SnO on MoTeS; HSE06 with r2SCAN's spin-orbit shift; calculated band gap of the bottom layer 1.49 eV; calculated band gap of the top layer 3.96 eV
vertical molybdenum sulfide selenide/tin monosulfide heterostructure of monolayers; HSE06 with r2SCAN's spin-orbit shift; calculated band gap of the bottom layer 2.13 eV; calculated band gap of the top layer 1.94 eV
HfS2 on TeO2; HSE06 with r2SCAN's spin-orbit shift; calculated band gap of the bottom layer 3.67 eV; calculated band gap of the top layer 2.01 eV
vertical WSSe/SiH heterostructure of monolayers; HSE06 with r2SCAN's spin-orbit shift; calculated band gap of the bottom layer 2.91 eV; calculated band gap of the top layer 1.90 eV
vertical gallium germanium telluride/palladium disulfide heterostructure of monolayers; HSE06 with r2SCAN's spin-orbit shift; calculated band gap of the bottom layer 2.21 eV; calculated band gap of the top layer 1.58 eV
vertical BiBrTe/PtTeSe heterostructure of monolayers; HSE06 with r2SCAN's spin-orbit shift; calculated band gap of the bottom layer 1.13 eV; calculated band gap of the top layer 1.41 eV
vertical platinum diselenide/Mo0.75W0.25Se2 heterostructure of monolayers; HSE06 with r2SCAN's spin-orbit shift; calculated band gap of the bottom layer 1.78 eV; calculated band gap of the top layer 1.74 eV
vertical lead(II) oxide/zirconium triselenide heterostructure of monolayers; HSE06 with r2SCAN's spin-orbit shift; calculated band gap of the bottom layer 1.22 eV; calculated band gap of the top layer 3.56 eV
vertical HfSeS/molybdenum sulfide selenide heterostructure of monolayers; HSE06 with r2SCAN's spin-orbit shift; calculated band gap of the bottom layer 1.94 eV; calculated band gap of the top layer 1.41 eV
vertical Mo0.5W0.5Te2/PtSSe heterostructure of monolayers; HSE06 with r2SCAN's spin-orbit shift; calculated band gap of the bottom layer 2.11 eV; calculated band gap of the top layer 1.29 eV
vertical zirconium diselenide/WTeS heterostructure of monolayers; HSE06 with r2SCAN's spin-orbit shift; calculated band gap of the bottom layer 1.65 eV; calculated band gap of the top layer 1.08 eV
vertical MoSSe/antimonene heterostructure of monolayers; HSE06 with r2SCAN's spin-orbit shift; calculated band gap of the bottom layer 1.47 eV; calculated band gap of the top layer 1.94 eV
ZrS3 on WTeSe; HSE06 with r2SCAN's spin-orbit shift; calculated band gap of the bottom layer 1.49 eV; calculated band gap of the top layer 2.01 eV
vertical MoTeSe/PtTeS heterostructure of monolayers; HSE06 with r2SCAN's spin-orbit shift; calculated band gap of the bottom layer 1.23 eV; calculated band gap of the top layer 1.59 eV
SiH on phosphorene; HSE06 with r2SCAN's spin-orbit shift; calculated band gap of the bottom layer 1.55 eV; calculated band gap of the top layer 2.91 eV
vertical copper tungsten sulfide/tungsten sulfoselenide heterostructure of monolayers; HSE06 with r2SCAN's spin-orbit shift; calculated band gap of the bottom layer 1.90 eV; calculated band gap of the top layer 2.48 eV
vertical WSeTe/lead iodide heterostructure of monolayers; HSE06 with r2SCAN's spin-orbit shift; calculated band gap of the bottom layer 2.54 eV; calculated band gap of the top layer 1.49 eV
SnS on ZnPS3; HSE06 with r2SCAN's spin-orbit shift; calculated band gap of the bottom layer 3.43 eV; calculated band gap of the top layer 2.13 eV
vertical MgPSe3/phosphorene heterostructure of monolayers; HSE06 with r2SCAN's spin-orbit shift; calculated band gap of the bottom layer 1.55 eV; calculated band gap of the top layer 3.04 eV
MoSe2 on MoTe2; HSE06 with r2SCAN's spin-orbit shift; calculated band gap of the bottom layer 1.37 eV; calculated band gap of the top layer 1.79 eV
vertical molybdenum sulfide selenide/tin diselenide heterostructure of monolayers; HSE06 with r2SCAN's spin-orbit shift; calculated band gap of the bottom layer 1.45 eV; calculated band gap of the top layer 1.94 eV
vertical lead(II) oxide/MgAl2Se4 heterostructure of monolayers; HSE06 with r2SCAN's spin-orbit shift; calculated band gap of the bottom layer 2.10 eV; calculated band gap of the top layer 3.56 eV
HfSe2 on PtSe2; HSE06 with r2SCAN's spin-orbit shift; calculated band gap of the bottom layer 1.74 eV; calculated band gap of the top layer 1.13 eV
MoTeSe on WSSe; HSE06 with r2SCAN's spin-orbit shift; calculated band gap of the bottom layer 1.90 eV; calculated band gap of the top layer 1.59 eV
vertical cadmium iodide/PtTeS heterostructure of monolayers; HSE06 with r2SCAN's spin-orbit shift; calculated band gap of the bottom layer 1.23 eV; calculated band gap of the top layer 3.12 eV
vertical arsenene/bismuth triiodide heterostructure of monolayers; HSE06 with r2SCAN's spin-orbit shift; calculated band gap of the bottom layer 2.16 eV; calculated band gap of the top layer 2.12 eV
vertical zirconium diselenide/HfSeS heterostructure of monolayers; HSE06 with r2SCAN's spin-orbit shift; calculated band gap of the bottom layer 1.41 eV; calculated band gap of the top layer 1.08 eV
vertical MoSeTe/MoSSe heterostructure of monolayers; HSE06 with r2SCAN's spin-orbit shift; calculated band gap of the bottom layer 1.94 eV; calculated band gap of the top layer 1.59 eV
vertical magnesium chloride/molybdenum disulfide heterostructure of monolayers; HSE06 with r2SCAN's spin-orbit shift; calculated band gap of the bottom layer 2.07 eV; calculated band gap of the top layer 7.44 eV
vertical MoSSe/In2Se3-oct heterostructure of monolayers; HSE06 with r2SCAN's spin-orbit shift; calculated band gap of the bottom layer 1.50 eV; calculated band gap of the top layer 1.94 eV
vertical magnesium chloride/germanium monohydride heterostructure of monolayers; HSE06 with r2SCAN's spin-orbit shift; calculated band gap of the bottom layer 1.95 eV; calculated band gap of the top layer 7.44 eV
vertical magnesium iodide/germanium monohydride heterostructure of monolayers; HSE06 with r2SCAN's spin-orbit shift; calculated band gap of the bottom layer 1.95 eV; calculated band gap of the top layer 4.25 eV